Sr2SiPtO6 [I4/m, #87] by HSE => V/N 11.0 Å3/atom
Ti2VPtN [P4/mmm, #123] by vdW-DF-C09 => DOS within ~0.2 eV of E_F 0.702 states/eV per atom
NaLiTiF6 [P312, #149] by HSE (remark: doubtful: it includes the strain energy of another functional's geometry) => formation energy per atom -3.36 eV/atom
TaRe3S5Te3 [Pm, #6] by rev-vdW-DF2 => formation energy per atom -0.47 eV/atom
RuCuZn2 [P42/mmc] by MACE-MPA-0 (machine-learned potential) => Voigt–Reuss–Hill shear modulus 44.12 GPa, Young's modulus (Voigt–Reuss–Hill average) 119.9 GPa, maximum zone-centre vibrational frequency of the computational cell 232.8 1/cm, energy relative to the ordered Fm-3m structure -37.89 meV/atom, VRH Poisson's ratio 0.359
CsKCd2As2 [P3m1] by GGA-PBEsol (remark: without LO-TO splitting) => highest phonon wavenumber at q = 0 (without LO–TO splitting) 179 1/cm
CoW3 [Fm-3m, #225] by GGA-PBEsol => formation energy per atom 0.25 eV/atom
Gd2S3-type scandium sesquioxide by mBJ => calculated smallest direct gap 3.665 eV [expt.: Sc2O3 (Ia-3): band gap = 5.9 eV (single crystal)]
Au4In [Imma] by PBEsol+SOC => DOS within ~0.2 eV of E_F 0.320 states/eV per atom
HoNi3B2 [P6/mmm, #191] by MACE-MPA-0 (machine-learned potential) (remark: not the ground state) => elastic modulus C44 98.34 GPa, VRH Poisson's ratio 0.271, speed of sound (longitudinal, polycrystalline) 6.096 km s⁻¹, shear sound speed (polycrystalline) 3.414 km s⁻¹, Debye characteristic temperature from elastic data 507.3 K
RuNiAl2 [P4/mmm] by GAM => V/N 12.8 Å3/atom
V2Sn3SSe9 [P3m1, #156] by rev-vdW-DF2 => net spin moment 0.15 Bohr magnetons per atom
C10H6O6 [C2/c, #15], at 6 GPa by HSE06+D3(BJ) => electron effective mass 1.96 m_0
Cu2PtNiAl4 [Fmm2] by HSE (remark: doubtful: it includes the strain energy of another functional's geometry) => energy relative to the ordered P4/mmm structure -13.37 meV/atom
ordered Sn0.5Ge0.5O2 [Cmmm, #65], (100) plane strained biaxially by -2.4% by TPSS => V/N 10.5 Å3/atom
Mg4RuAg3 [P4/mmm, #123] by DFT-LDA => DOS within ~0.2 eV of E_F 0.551 states/eV per atom